ordered GaTe0.5Se0.5 in Pnma, nanosheet, 2 ML | r²SCAN+D3(BJ) | hole effective mass mh* harmonically averaged over directions 1.996 mₑ
perovskite CsCaH3 | DFT-PBEsol | hole effective mass mh* harmonically averaged over directions 0.785 mₑ | G_Hill 20.72 GPa | Hill-averaged Young's modulus 48.82 GPa | elastic stiffness constant C11 54.44 GPa | elastic stiffness constant C12 10.66 GPa | elastic stiffness constant C44 19.98 GPa
In6TeS2Se3 in Cm, nanosheet, 2 ML | DFT (LDA) | hole effective mass mh* harmonically averaged over directions 3.662 mₑ
Y2Ga2ICl7 in P1 | r²SCAN+rVV10 (remark: doubtful) | hole effective mass mh* harmonically averaged over directions 1.473 mₑ
ordered Mg0.5Cd0.5Se in P-4m2 | DFT (LDA) | hole effective mass mh* harmonically averaged over directions 0.292 mₑ | mixing energy relative to CdSe and MgSe in the F-43m structure 4.290 meV per atom
MgZnCdS2Se in Cc | DFT-PBEsol | hole effective mass mh* harmonically averaged over directions 0.471 mₑ | median optical transition energy E_med 5.757 eV | mixing energy relative to Mg2CdS2Se and Zn2CdS2Se in the Cmc21 structure 3.277 meV per atom
InGa3Se3S in Pm, sheet, 2 layers | rVV10 | hole effective mass mh* harmonically averaged over directions 1.961 mₑ
Cd4ZnS3Se2 in Cm | DFT-PBEsol | hole effective mass mh* harmonically averaged over directions 0.232 mₑ | G_Hill 18.86 GPa | Hill-averaged Young's modulus 51.18 GPa | Voigt-Reuss-Hill Poisson ratio ν_VRH 0.357 | longitudinal sound speed in the polycrystalline material 4.050 km s⁻¹
RaSnF6 in R-3 | HISS+SOC (remark: doubtful) | hole effective mass mh* harmonically averaged over directions 4.375 mₑ
BaInAgSSe2 in Cmcm | DFT-r2SCAN | hole effective mass mh* harmonically averaged over directions 0.872 mₑ
Be2Si2PSbAs2 in P1 | DFT-PBEsol (remark: doubtful: the gap is so narrow that the bands may be inverted) | hole effective mass mh* harmonically averaged over directions 0.243 mₑ
RbAgF2 in R-3m | DFT-r2SCAN | hole effective mass mh* harmonically averaged over directions 4.225 mₑ
Mg2Zn8Se2Te3S5 in Pm | PBEsol+D3(BJ) | hole effective mass mh* harmonically averaged over directions 0.320 mₑ
InSb3S6 in Cmc21, sheet, 2 layers | rVV10 (remark: doubtful: two programs disagree under rVV10) | hole effective mass mh* harmonically averaged over directions 2.167 mₑ
KCdFBrCl in Pm | DFT-PBEsol (remark: doubtful) | hole effective mass mh* harmonically averaged over directions 1.167 mₑ
Sr2Ag2ZrS5 in C2/m | optB88-vdW | hole effective mass mh* harmonically averaged over directions 0.524 mₑ
BiSbSSe2 in Pm | rVV10 (remark: doubtful: the gap is so narrow that the bands may be inverted) | hole effective mass mh* harmonically averaged over directions 0.494 mₑ
Al7P4Sb2As in P1 | vdW-DF2 | hole effective mass mh* harmonically averaged over directions 0.319 mₑ | mixing energy relative to Al7P4Sb3 and Al7P4As3 in the R3 structure 5.669 meV per atom
Mg2Hg2STe3 in Pm | HLE16 | hole effective mass mh* harmonically averaged over directions 0.387 mₑ
ordered In0.2Ga0.8Sb in Imm2 | DFT-r2SCAN (remark: doubtful: the gap is so narrow that the bands may be inverted) | hole effective mass mh* harmonically averaged over directions 0.044 mₑ
Y2O3 in C2/m | DFT-r2SCAN | hole effective mass mh* harmonically averaged over directions 0.950 mₑ | G_Hill 51.74 GPa | Hill-averaged Young's modulus 139.3 GPa | elastic stiffness constant C11 261.6 GPa | elastic stiffness constant C12 148.7 GPa | elastic stiffness constant C13 100.6 GPa; vs measured: Y2O3 (Ia-3): shear modulus 67 GPa; Y2O3 (bixbyite, Ia-3): Young's modulus 175 GPa
SrReF6 in Fm-3m | DFT-r2SCAN (remark: doubtful) | hole effective mass mh* harmonically averaged over directions 8.013 mₑ
K4AuBr2Cl in P2/m | DFT (LDA) (remark: doubtful) | hole effective mass mh* harmonically averaged over directions 1.647 mₑ
BaSrIn2I6 in R3 | DFT-r2SCAN | hole effective mass mh* harmonically averaged over directions 0.840 mₑ | G_Hill 2.94 GPa | Hill-averaged Young's modulus 8.22 GPa | elastic stiffness constant C11 17.91 GPa | elastic stiffness constant C12 13.09 GPa | elastic stiffness constant C13 11.42 GPa
orthorhombic LaYO3 in Pnma | DFT-PBEsol (remark: doubtful) | hole effective mass mh* harmonically averaged over directions 2.037 mₑ
ordered AlP0.2Sb0.8 in Imm2 | SCAN | hole effective mass mh* harmonically averaged over directions 0.295 mₑ
Y3CuO6 in P-1 | DFT-r2SCAN (remark: doubtful) | hole effective mass mh* harmonically averaged over directions 1.409 mₑ
BaHfAs2O8 in C2/m | DFT-HSE06 (remark: doubtful) | hole effective mass mh* harmonically averaged over directions 3.659 mₑ
TeSe2 in C2, nanosheet, 5 ML | r²SCAN+D3(BJ) | hole effective mass mh* harmonically averaged over directions 0.332 mₑ
BaCaSnAsP in Cmc2_1 | DFT-r2SCAN | hole effective mass mh* harmonically averaged over directions 0.332 mₑ | mixing energy relative to BaCaSnAs2 and BaCaSnP2 in the Cmc21 structure 12.20 meV per atom
LiBaBiI6 in P312 | DFT-PBEsol (remark: doubtful) | hole effective mass mh* harmonically averaged over directions 1.893 mₑ
hexagonal LiO in P63/mmc | DFT-PBEsol (remark: doubtful) | hole effective mass mh* harmonically averaged over directions 2.744 mₑ